DFT results

Compound	Space group	Functional	Mean atomic volume [Å³/atom]
Sr2CaSi2	P4/mbm	DFT (r2SCAN)	29.9
La2RhGa10	I4/mmm, no. 139	DFT (r2SCAN)	19.4
CdSnSbP	I2_12_12_1, no. 24	r2SCAN+rVV10	29.5
YbMgGe	Pnma	DFT (r2SCAN)	22.3
Sc2Pd5In	Pbam, no. 55	DFT (r2SCAN)	16.5
Cu5Au	P4/mmm, no. 123	DFT (r2SCAN)	12.6
C21H28Cl6O3	P1, no. 1	r2SCAN+rVV10	9.8
BaBiCuTe3	P21/m	r2SCAN+rVV10	33.2